{"compound": "SiCl4 on pristine freestanding graphene", "system": "molecular adsorbate, areal density 0.77 nm⁻²", "method": "r²SCAN+rVV10", "shortest non-bonded adsorbate Cl to surface C distance [angstrom]": 3.49, "maximum change in Si–Cl bond length upon adsorption [angstrom]": 0.001}